Compound; Space group; Method; Shear modulus G [GPa]; E-modulus [GPa]
TiDyO₃Cl; C2/m; r2SCAN meta-GGA; 44; 117
BaAu2S2; I41/amd; r2SCAN meta-GGA; 10; 28